Simulation summary

Ba2H3NO6 (space group P-62m), -1% uniaxial strain along [0001] / PBE+D4 / calculated energy gap 2.70 eV
W4Se7S (space group Cm) / GFN1-xTB (tight binding) / reciprocal of the direction-averaged inverse hole effective mass 1.155 m₀